With r2SCAN+rVV10, we obtain for AcCsMnS4 (P21/m, #11) a mean Bader charge (Cs) of 0.83 e, a mean Bader charge (Mn) of 1.20 e, a mean Bader charge (Ac) of 2.09 e and a mean Bader charge (S) of -1.03 e. With r2SCAN+rVV10, we obtain for RbSe6Zr2 (Immm, #71) a mean Bader charge (Rb) of 0.81 e, a mean Bader charge (Zr) of 1.98 e and a mean Bader charge (Se) of -0.80 e. With r²SCAN, we obtain for AsCsF4O (P21/c, #14) a mean Bader charge (Cs) of 0.96 e, a mean Bader charge (As) of 3.10 e, a mean Bader charge (O) of -1.17 e and a mean Bader charge (F) of -0.72 e. Calculations on Ag2InY5 (I4/mcm, #140) with r²SCAN yield a mean Bader charge (Y) of 1.35 e, a mean Bader charge (Ag) of -1.95 e and a mean Bader charge (In) of -2.50 e. Calculations on Na4Np3S8Sc (R-3m, #166) with r²SCAN yield a mean Bader charge (Na) of 0.87 e, a mean Bader charge (Sc) of 1.88 e, a mean Bader charge (Np) of 1.87 e and a mean Bader charge (S) of -1.37 e. With r2SCAN+rVV10, we obtain for Ag3GeTe4 (I-42m, #121) a mean Bader charge (Ag) of 0.12 e, a mean Bader charge (Ge) of 0.44 e and a mean Bader charge (Te) of -0.20 e. Calculations on SSe3TaTl3 (R3m, #160) with r2SCAN+rVV10 yield a mean Bader charge (Tl) of 0.58 e, a mean Bader charge (Ta) of 1.87 e, a mean Bader charge (Se) of -0.88 e and a mean Bader charge (S) of -0.94 e. Calculations on Ca3In3Zn (C2/m, #12) with r²SCAN yield a mean Bader charge (Ca) of 1.36 e, a mean Bader charge (Zn) of -0.61 e and a mean Bader charge (In) of -1.15 e.